DFT results

| Crystal | Symmetry | System | Theory | Volume per atom [Å^3/atom] |
|---|---|---|---|---|
| CsKCd2SPo2 | No. 8 | +3.6% biaxial strain in the (001) plane | HSE | 39.4 |
| PbB2HfSe6 | No. 148 | - | r2SCAN+rVV10 | 24.8 |